{"compound": "gas-phase reaction Sn(CH₃)₄ + HBr → Sn(CH₃)₃Br + CH₄", "method": "ωB97X-D3(BJ)", "d(Sn-C) for the reacting bond of reactant 1 [Å]": 2.14, "first-reactant Mayer bond order for the Sn–C bond that undergoes reaction": 1.02, "Hirshfeld charge of Sn in the first reactant [e]": 0.52, "reacting H-Br bond distance in reactant 2 [Å]": 1.42, "MBO of the reacting H–Br bond in reactant 2": 0.99}
{"compound": "monoclinic ZrO₂", "system": "(Ca_Zr + Cl_O) complex, charge 0, spin 1/2, on the O site with 3 Zr at a mean 2.09 Å, about C1 symmetry, nucleus: O with 2 Zr at 2.13 to 2.22 Å, 1 Ca at 2.31 Å, 1 Cl at 2.43 Å and 1 O at 2.44 Å, with the most spin", "method": "DD-PBE0 on HSE06 geometries", "remark": "this charge is never the stable one", "isotropic ¹⁷O hyperfine constant A_iso [MHz]": -40.9, "axial component of the ¹⁷O hyperfine tensor, (A∥ − A_iso)/2 [MHz]": -114, "e²qQ/h for ¹⁷O [MHz]": -12.5, "spin density integrated over the atom's Voronoi cell [electrons]": 0.728}
{"compound": "wurtzite ZnO", "space_group": "P6₃mc, #186", "system": "Pt_Zn center, charge state -1, 1 unpaired electron, off-center Pt", "method": "HSE06", "on-site force constant of Pt along the softest direction [eV/Å²]": 6.6, "intermediate principal value of the onsite force-constant tensor Φ_ii of the platinum atom [eV/Å²]": 8.3, "on-site spring constant k_max of platinum in the direction of greatest stiffness [eV/Å²]": 22.4}
{"compound": "intermediate in the aqueous cleavage of the Si-O bond of Si(OH)3-OB(OH)3⁻ (a cluster model of borosilicate glass) by HO2⁻ (keeping its O-O bond)", "system": "3 further explicit waters, etchant at 1 mol/L, associative path; at this point: adduct", "method": "ωB97M-V/SMD//B3LYP-D4", "remark": "continuum solvation is poor at so high a charge", "Wiberg bond order between the central Si and the leaving O": 0.69, "net atomic charge of the silicon centre from intrinsic atomic orbitals [e]": 1.84, "IAO atomic charge on the departing O atom [e]": -0.91}
{"compound": "Rh(hfac)(CO)2 adsorbed on Rh(111) precovered with 0.6 hfac per nm²", "system": "1.57 nm² cell, hfac: hexafluoroacetylacetonate", "method": "rev-vdW-DF2", "Bader charge on the adsorbate (net) [e]": -0.82, "ΔΦ_ads [eV]": 0.24, "highest-frequency harmonic mode of the adsorbate [cm-1]": 3062}
{"compound": "the reaction Ru(CH2CHCHCH2)(PhEt)* → Ru(CH2CHCHCH)(PhEt)* + H* on Ru(0001) precovered with 7.5 O per nm²", "system": "1.59 nm² cell, PhEt: ethylbenzene", "method": "optB88-vdW//rev-vdW-DF2", "remark": "the same calculation in rev-vdW-DF2 missed its lab check on clean surfaces' barriers; an adsorbate's ring lies on the surface, and has nearly left its metal; an adsorbed state may be short-lived; the barrier may be far too high, as the path may not begin at the reactant's lowest pose", "E_a from the adsorbed reactant [eV]": 0.89}
{"compound": "Re", "space_group": "P63/mmc", "system": "dissolved Cr", "method": "RPBE on r2SCAN geometries", "remark": "the same calculation in r2SCAN missed its lab check on differences between solutes", "equilibrium activation enthalpy of vacancy-assisted diffusion, with its most stable site as the zero of energy [eV]": 4.44}
{"compound": "[Au(C₂H₃O₂)(OH)(H₂O)₂]+ in water", "system": "square planar, singlet, ligand bound by 1 carboxyl O; ligand, in any protonation state: acetate", "method": "B3LYP-D4/C-PCM with 12 explicit outer waters", "average Au–O(carboxyl) bond length [Å]": 2.004, "average Au–O(hydroxide) bond length [Å]": 1.972, "average Au–OH₂ bond length [Å]": 2.028, "number of H-bonds donated to outer-shell waters": 4, "number of H-bonds accepted from outer-shell waters": 3}
{"compound": "ferroelectric Pca2_1 ZrO₂(001) film sandwiched between Ti-terminated TiN(111) electrodes under short-circuit conditions", "system": "abrupt monodomain MFM stack, ferroelectric of 10 cation layers, rs-TiN strained to its lattice, P with respect to cubic fluorite", "method": "HSE06 band edges on the r2SCAN+rVV10 line-up", "remark": "this method missed its lab check; a band edge is near the Fermi level in r2SCAN+rVV10, so carriers may spill into the film; electrons in the film probably pin an interface's barrier", "φ_Bn at the interface where P points from the electrode into the film [eV]": 1.31, "n-type Schottky barrier with polarisation pointing towards the interface [eV]": 0.62, "depth of the valence-band maximum below the electrode Fermi level (P away from the interface) [eV]": 4.26, "p-type Schottky barrier with polarisation pointing towards the interface [eV]": 4.95}
{"compound": "α-cristobalite SiO₂(101) with a single-silanol density of 4.9 × 10^14 cm⁻²", "system": "etch step (*O)3Si(OH) + HF(g) + NH3(g) → (*O)2SiF(OH) + *OH + NH3(g) (HF breaking the Si-O back bond, with NH3 as the proton's relay), 1.63 nm² supercell", "method": "RPBE//r2SCAN+rVV10", "remark": "not checked against measurements; a proton is already shared or passed in the adsorbed state; other bonds change too", "joint adsorption energy of both molecules prior to reaction, with negative values for bound states [eV]": -1.02}
{"compound": "reaction Ru(tmm)(CO)3* → Ru(tmm)(CO)2* + CO* on Al-terminated RuAl(100) precovered with 14.9 Al per nm²", "system": "1.61 nm² cell, tmm: trimethylenemethane", "method": "harmonic transition-state theory on RPBE//rev-vdW-DF2", "remark": "the saddle has no imaginary mode on a rigid slab; the surface itself rearranges; the layer is metastable; may be too fast, as any rise to the separated fragments isn't counted", "log10 of the fraction of gas-phase collisions with the surface that lead to reaction at 300 °C": -10.9}
{"compound": "AlN(0001), with three F for every four top Al atoms", "system": "surface F atom (bonded to Al; 0.1 Å below the adsorbate-free surface's top heavy atom; F-Al 1.67 Å; one of 3 alike) beside intact adsorbed SiMe3Cl, coverage 1.00 per nm²", "method": "r2SCAN on r2SCAN+rVV10 geometries", "remark": "the slab has an unscreened polarization field; at best metastable, as a reacted form is lower; a bond of the surface opens", "F Bader charge (ground state) [e]": -0.85, "F Bader charge (core-hole state, incl. hole charge) [e]": -0.02, "peak-to-peak variation of the initial-state fluorine 1s shift among like atoms [eV]": 0.26}
{"compound": "alpha-Al₂O₃", "system": "Sc_Al center, spin-1/2 center with charge +1 and roughly C1 symmetry", "method": "HSE06", "total aluminum spin population [electrons]": -0.02, "total oxygen spin population [electrons]": 1.02, "total scandium spin population [electrons]": 0.00}
{"compound": "porous organosilica glass (SiCOH) with Me/Si = 2/3 (simulation cell: Si₂₇C₁₈O₄₅H₅₄)", "system": "reaction Si-CH3 + H2S → Si-SH + CH4 of one molecule with one Si-CH3 bond, at one 1.84 Å bond picked as typical, with the attacked Si bonded to O at 1.62, O at 1.62, O at 1.64 and C at 1.84 Å, and the leaving C to H at 1.09, H at 1.09, H at 1.09 and Si at 1.84 Å at angles of 111°, 111° and 111° to the bond, in the product", "method": "r2SCAN+rVV10", "remark": "the glass is a bond-switching model", "Si–S_mol distance at the attacked Si [Å]": 2.12}
{"compound": "MoOCl₄* → MoCl₄* + O* on Mo(110) precovered with 5.3 CO/nm²", "system": "supercell area of 1.12 nm²", "method": "r2SCAN+rVV10//rev-vdW-DF2", "remark": "the same calculation in rev-vdW-DF2 missed its lab check on clean surfaces' barriers; a pose with a barely broken bond is lower; an adsorbed state may be short-lived; it may split as it lands; the saddle has no imaginary mode on a rigid slab; the layer rearranges into a higher form than its reference, and a lower one may exist; further bonds break past the saddle", "E_a from the adsorbed reactant [eV]": 0.03}
{"compound": "dissociation of adsorbed CN into C and N adatoms on the Al-terminated NiAl(100) surface", "method": "rev-vdW-DF2", "C-N separation at the saddle point for the dissociating bond [Å]": 2.14, "imaginary frequency of the transition state (magnitude, rigid slab) [cm-1]": 387, "total net Bader charge of the adsorbed species in the TS geometry [e]": -3.67, "ZPE correction to the forward barrier [eV]": -0.05}
{"compound": "amorphous In-Ga-O with In:Ga = 1:5", "system": "H atom (neighbours Ga at 1.61 Å (which has 5 O); nearest O at 2.61 and 2.73 Å) at an O vacancy holding one H (charge 0; as H on metal; the missing O was bonded to 3 Ga; nearest metals Ga at 2.1 Å, Ga at 2.3 Å, Ga at 2.5 Å, Ga at 3.2 Å and In at 3.4 Å)", "method": "LAK on r2SCAN geometries", "remark": "a learned potential made the glass; this form is never the stable one in HSE06", "spin-up minus spin-down s-electron count in the atomic PAW sphere [electrons]": 0.001}
{"compound": "4H-SiC", "space_group": "P6₃mc, #186", "system": "(B_C + Mg_Si) complex, kk configuration on the C and Si sublattices, M = 2 μ_B (q = +1) and 1 μ_B (q = 0), metastable structure at q = 0", "method": "DD-r2SCAN", "remark": "one charge is never the lowest (negative U); such values missed their lab check", "PL band width W(0 K) for electron capture by the +1 state [eV]": 0.35, "PL band width W(0 K) for hole capture by the 0 state [eV]": 0.38}
{"compound": "tetragonal SrTiO3", "space_group": "I4/mcm", "system": "Au on Ti's site, net spin 1 μB at charge -2 and 0 μB at charge -3", "method": "HSE06", "remark": "one charge is never the lowest (negative U); depends on the cell's size; may include a distortion of the host itself; such energies were too low in their lab check", "E_abs for electron photoemission to the conduction band from q = -3 (vertical) [eV]": 2.60, "vertical emission energy for radiative capture of a hole by the defect in charge state -3 [eV]": 0.75}
{"compound": "Si₂CN₄", "space_group": "Aea2, #41", "system": "Ta_C center", "method": "r2SCAN with HSE06 band edges", "remark": "spin-orbit coupling matters here, and is left out; less sure for a partly filled d or f shell; the carriers may be the host's own; a charge may not be stable; the host's gap may be too narrow; this method missed its lab check", "(-1/-2) level relative to the valence band maximum [eV]": 4.33, "(-1/-2) level's depth below the conduction band minimum [eV]": 1.44}
{"compound": "otherwise H-passivated Si(001)-2×1 surface with rebonded SB steps", "system": "reaction GeCl4(g) → GeCl3* + Cl* (dissociative adsorption) at the two atoms of the upper terrace's last dimer (bare Si and bare Si), 4.73 nm² supercell", "method": "transition-state theory on HSE06-D3(BJ)//r2SCAN+rVV10 with a ωB97M-V cluster correction", "remark": "r2SCAN+rVV10 missed its lab check on barriers", "log k (base 10, s⁻¹) referenced to the adsorbed state, T = 800 °C": 11.0, "log k (base 10, s⁻¹) referenced to the adsorbed state, T = 1000 °C": 11.2}
{"compound": "near-interfacial oxygen vacancy in the HfO₂/Ge(001) system", "system": "0.2 Å into the amorphous HfO2 from interface 2, the lower (001) face of Ge against HfO2, at a site bonded to 2 Ge + 1 Hf", "method": "HISS", "remark": "one site in one model; includes a wider rearrangement of the stack; the same calculation in HSE06 missed its lab check", "effective U for charge state -1 [eV]": -0.83}
{"compound": "NbSi₂", "space_group": "P6₂22, #180", "system": "In impurity, chemical potentials bounded by the elemental phases or spontaneous vacancy formation, competing compounds not considered", "method": "RPBE on r2SCAN geometries", "remark": "the same calculation in r2SCAN missed its lab check", "equilibrium E_a for Si-vacancy-assisted diffusion from the ground-state site, Nb-rich [eV]": 2.13, "equilibrium activation energy Q for diffusion via Si vacancies in the Si-rich limit, measured from its lowest-energy site [eV]": 2.92}
{"compound": "H_i in a-In-Ga-O (In:Ga = 3:1)", "system": "Δμ = 0 relative to ½H₂, E_F = CBM, sample 1 with 180 atoms", "method": "HISS", "remark": "a learned potential made the glass; the activation energy is too high, to judge by measurements", "combined formation (lowest) and long-range migration energy, E_f + E_b, in the +1 charge state [eV]": 0.25}
{"compound": "interstitial Ta impurity in carbon-doped silicon oxide (SiCOH) with 2 CH3 per 3 Si", "system": "charge q = +1, E_F − E_VBM = E_g/2, mean of the per-cell minimum-energy sites", "method": "HSE06 on r2SCAN geometries", "remark": "not checked against measurements; the glass is a bond-switching model", "solution energy relative to a free Ta atom [eV]": -3.87}
{"compound": "Mo₂C", "space_group": "Pbcn, #60", "system": "interstitial vanadium diffusion, a < c < b", "method": "PBEsol on r2SCAN geometries", "remark": "not checked against measurements", "migration energy along [001] [eV]": 1.03, "activation energy for migration in three dimensions [eV]": 1.68, "dissolution energy of V at the rate-limiting saddle point (reference: bulk vanadium) [eV]": 5.04}
{"compound": "amorphous In-Ga-Zn oxide (In:Ga:Zn = 1:2:1)", "system": "O atom (bonded to 1 In and 2 Ga; 2.71 Å from the defect) at an O vacancy (charge +2; the missing O was bonded to 1 In and 2 Ga; nearest metals Ga at 2.0 Å, In at 2.4 Å, Ga at 3.0 Å, Ga at 3.1 Å and Ga at 3.2 Å)", "method": "r²SCAN", "remark": "not checked against measurements; a learned potential made the glass; without the cell's charged background, about 0.2 eV higher per unit of positive charge; with the core hole its sign may differ", "initial-state O 1s core-level binding energy shift relative to the O average in the defect-free film [eV]": 0.04, "ΔE_B(O 1s, initial state) with respect to the same site in the defect-free cell [eV]": 0.43}
{"compound": "gadolinium-doped tetragonal ZrO₂ (space group P42/nmc) with Gd on 12.5% of its cation sites and compensating vacancies on 3.12% of its O sites", "system": "on a (001) polar-phase template at +2% epitaxial strain, in its own energetically favored orientation, one Zr₂₈Gd₄O₆₂ quasirandom configuration", "method": "PBEsol", "remark": "not checked against measurements; the tetragonal cell is distorted, and is tetragonal only on average", "mean electronic dielectric constant": 5.09}
{"compound": "amorphous phase of In-Ga-Zn-O with 3:2:1 cation stoichiometry", "system": "O atom (bonded to 1 Ga and 2 Zn; 3.32 Å from the defect) at an O vacancy holding two H (charge 0; as two H on metals; the missing O was bonded to 2 In and 1 Ga; nearest metals Ga at 2.0 Å, In at 2.0 Å, In at 2.2 Å, Ga at 3.2 Å and Ga at 3.4 Å)", "method": "r²SCAN", "remark": "such values missed their lab check; a learned potential made the glass", "C_Q (e²qQ/h) of ¹⁷O [MHz]": 5.27, "η_Q": 0.52}
{"compound": "InAl3As4", "space_group": "P-43m", "system": "Gd on In's site, an ordered alloy, with the pure elements as reservoirs", "method": "HSE06", "remark": "the guest's 4f shell is frozen; not checked against measurements", "midgap formation energy [eV]": -0.72, "energetically most favorable charge state, Fermi level halfway between VBM and CBM [e]": 0.00, "formation energy in the 0 charge state with the Fermi level at the valence band maximum [eV]": -0.72}
{"compound": "hydroxylated bixbyite Y₂O₃(111) (3.1 bridging OH nm⁻²)", "system": "reaction O-Y(C5H5)2* + H2O → O-Y(C5H5)(OH)* + CpH (co-reactant's ligand exchange; following O-H* + YCp3 → O-Y(C5H5)2* + CpH; the grafted Y is bonded to one O and one OH of the surface), 1.94 nm² supercell", "method": "r2SCAN+rVV10", "remark": "not checked against measurements", "energy of adsorption before reaction, with negative values for bound states [eV]": -1.13, "ΔE_rxn from the separated reactants to the separated products [eV]": 0.19, "E_rxn at the most stable site found (separated products vs. separated reactants) [eV]": -0.22, "E(adsorbed products) − E(separated reactants), before desorption [eV]": -0.40, "desorption energy of the gaseous product [eV]": 0.58}
{"compound": "gaseous YMeCl2", "system": "name: dichloro(methyl)yttrium", "method": "G0W0@ωB97X-D3(BJ)//ωB97X-D3(BJ)", "remark": "not checked against measurements", "electron binding energy of occupied level 1, numbered downward from the highest with degenerate levels taken together [eV]": 9.6, "electron binding energy of occupied level 2, numbered downward from the highest with degenerate levels taken together [eV]": 11.6, "electron binding energy of occupied level 3, numbered downward from the highest with degenerate levels taken together [eV]": 11.8, "electron binding energy of occupied level 4, numbered downward from the highest with degenerate levels taken together [eV]": 12.1, "electron binding energy of occupied level 5, numbered downward from the highest with degenerate levels taken together [eV]": 12.6, "electron binding energy of occupied level 6, numbered downward from the highest with degenerate levels taken together [eV]": 13.7}